hexagonal MgTa4Se8 in No. 194 by r²SCAN → real part of the dielectric function at 633 nm 11, ε2 at 633 nm 4.2
tetragonal Y3Ru2Au in No. 123 by r²SCAN → real part of the dielectric function at 633 nm -1.3, ε2 at 633 nm 13
Mg3Pt12Ge in P4/mmm by r²SCAN → real part of the dielectric function at 633 nm -2.4, ε2 at 633 nm 38
hexagonal CsEuS2 in No. 194 by r²SCAN+rVV10 → real part of the dielectric function at 633 nm 4.2, ε2 at 633 nm 1.6